Calculated properties

With DFT (PBE), we obtain for SiO2 (silicon dioxide) (space group P41212, no. 92) (at 5 GPa) an enthalpy relative to the P6222 structure of -12.42 meV/atom.